Compound & System & Theory & Result \\
\hline
isolated Pt⁰–Pb⁰ atom pair & best candidate found for the electronic ground state & scalar-relativistic r²SCAN & energy gap between the two lowest electronic configurations found at 0.5 Å 0.81 eV; energy gap between the two lowest electronic configurations found at 0.6 Å 0.05 eV; energy gap between the two lowest electronic configurations found at 0.7 Å 0.93 eV; energy gap between the two lowest electronic configurations found at 0.8 Å 0.95 eV; energy gap between the two lowest electronic configurations found at 1.1 Å 0.99 eV; energy gap between the two lowest electronic configurations found at 1.3 Å 1 eV \\
isolated Mn⁰–Pd⁰ atom pair & best candidate found for the electronic ground state & scalar-relativistic r²SCAN & energy gap between the two lowest electronic configurations found at 1 Å 0.01 eV; energy gap between the two lowest electronic configurations found at 1.1 Å 0.01 eV; energy gap between the two lowest electronic configurations found at 1.2 Å 0.33 eV; energy gap between the two lowest electronic configurations found at 1.3 Å 0.24 eV; energy gap between the two lowest electronic configurations found at 1.4 Å 0.25 eV; energy gap between the two lowest electronic configurations found at 1.5 Å 0.59 eV \\
an isolated pair of neutral Nb and Mo atoms & lowest electronic state found & scalar-relativistic r²SCAN & energy gap between the two lowest electronic configurations found at 1.8 Å 0.34 eV; energy gap between the two lowest electronic configurations found at 2 Å 0.26 eV \\
isolated P⁰–Nb⁰ atom pair & best candidate found for the electronic ground state & scalar-relativistic r²SCAN & energy gap between the two lowest electronic configurations found at 0.2 Å 0.06 eV; energy gap between the two lowest electronic configurations found at 0.25 Å 0.04 eV; energy gap between the two lowest electronic configurations found at 0.3 Å 0.09 eV; energy gap between the two lowest electronic configurations found at 0.35 Å 0.03 eV; energy gap between the two lowest electronic configurations found at 0.4 Å 0.02 eV; energy gap between the two lowest electronic configurations found at 1 Å 0.12 eV \\